HfSnS2Se2 (P3m1), Bi substituting for Sn, 1 in 4 by DFT-HSE06 (remark: doubtful) => net spin magnetisation per cell 0.500 Bohr magnetons, largest on-site spin moment 0.051 Bohr magnetons
MgCdZnTe3 (P3m1), In substituting for Zn, 1 in 4 by mBJ (remark: doubtful: the moment doesn't fit the electron count, so bands are partly filled on this k-mesh) => net spin magnetisation per cell 0.556 Bohr magnetons, largest on-site spin moment 0.160 Bohr magnetons
HfGe5N8 (I-4), neutral N vacancy defect (next to 2 Ge and 1 Hf), 28-atom supercell by DFT-PBEsol (remark: doubtful: the moment doesn't fit the electron count, so bands are partly filled on this k-mesh) => net spin magnetisation per cell 0.682 Bohr magnetons, largest on-site spin moment 0.082 Bohr magnetons
SnTi2O6 (C2), Sb-on-Ti substitution, site fraction 1/8 by DFT-r2SCAN => net spin magnetisation per cell 1 Bohr magnetons, largest on-site spin moment 0.158 Bohr magnetons
Cd2YBiO4Br2 (Pm), S substituting for Br (2-fold site), 12.5% S by DFT-PBEsol => net spin magnetisation per cell 1 Bohr magnetons, largest on-site spin moment 0.373 Bohr magnetons
willemite-II Si3N4 (I-43d), Al substituting for Si, 1 in 12 by DFT-PBE => net spin magnetisation per cell 0.999 Bohr magnetons, largest on-site spin moment 0.065 Bohr magnetons
ordered In0.5Ga0.5As (P3m1), neutral In vacancy defect (site 1 of 3), 48-atom supercell by DFT-PBEsol (remark: doubtful: the moment doesn't fit the electron count, so bands are partly filled on this k-mesh) => net spin magnetisation per cell 0.552 Bohr magnetons, largest on-site spin moment 0.092 Bohr magnetons
LaYAl2O6 (R32), Si-on-Al substitution, site fraction 1/8 by DFT-PBEsol (remark: doubtful) => net spin magnetisation per cell 0.402 Bohr magnetons, largest on-site spin moment 0.022 Bohr magnetons